FeSn (iron monostannide) (space group C2/m) (ferromagnetic order) was studied in BEEF-vdW (remark: doubtful: it includes the strain energy of another functional's geometry), where its formation enthalpy equals 0.11 eV per atom.
Within DFT-PBEsol, CdHg2Zn2Se5 (space group R3m) is found to have a C44 of 15.62 GPa, a VRH Poisson's ratio of 0.354, an isotropic aggregate V_P of 3.445 km/s, a polycrystalline shear wave velocity of 1.639 km/s and a Debye temperature from elastic constants of 185.2 K.
VCo3 (space group P63/mmc) was studied in DFT-PBEsol, where its electronic density of states near the Fermi level (within about 0.4 eV) equals 1.014 states/eV per atom.
Within DFT-PBEsol, Fe3CoMnNi (space group P4mm) (+1.6% isotropic strain within the (001) plane) is found to have a relative change in the (001) interplanar spacing of -2.510 %.